MgCdSn2P4 (I-4, No. 82)
functional: SCAN
remark: doubtful: it includes the strain energy of another functional's geometry
heat of formation: -0.25 eV/atom

SrCa3TeS3 (Amm2, No. 38)
functional: r2SCAN+D3(BJ)-ATM
heat of formation: -2.34 eV/atom

Cd2PAt (I-42d, No. 122)
functional: DFT-r2SCAN
heat of formation: -0.44 eV/atom

Y3AuNiCuAl3 (P-6, No. 174)
functional: DFT-HSE06
remark: doubtful: it includes the strain energy of another functional's geometry
heat of formation: -0.68 eV/atom